Computed values

At the r²SCAN's bands fitted to HSE06's (with spin-orbit coupling) level, Au3TaTe4 (No. 215) (temperature: 300, bands: hse06, carriers: holes, doping: 19) shows a HSE06 band gap of the underlying bands, including spin–orbit coupling of 1.65 eV.